Compound  Space group  Method  Remark  m$_e$* [mₑ]
CoAsO$_4$  C2/m  rev-vdW-DF2  -  1.03
Xe  Im-3m  HSE06+D3  -  0.46
AuSb$_3$O$_6$  P2/m  TM  doubtful: the gap is so narrow that the bands may be inverted  0.84
C$_9$H$_{11}$ClN$_2$O  P$\bar{1}$  SCAN+rVV10  doubtful  4.83